amorphous InGaZnO4 of low density (5.53 g/cm³), O atom (neighbours Zn at 1.88 Å (which has 2 O), Zn at 1.89 Å (4 O), In at 2.14 Å (5 O); 3.3 Å from the defect) at an O vacancy (charge 0; the missing O was bonded to 2 In, 1 Ga and 1 Zn; nearest metals Zn at 1.5 Å, Ga at 1.6 Å, In at 2.3 Å, In at 2.6 Å and Zn at 3.8 Å), 1 eV broadening, energy scale calibrated to ZnO's measured peak by r²SCAN with a full core hole (remark: such values missed their lab check; a learned potential made the glass) => onset of the O K-edge absorption (where the cross-section reaches 0.25 Mb) 531.36 eV, centroid of the O K-edge absorption (over 528 to 548 eV) 538.70 eV, peak energy of the O K-edge absorption (1st of 3 peaks) 533.1 eV, peak energy of the O K-edge absorption (2nd of 3 peaks) 536.3 eV, peak energy of the O K-edge absorption (3rd of 3 peaks) 544.6 eV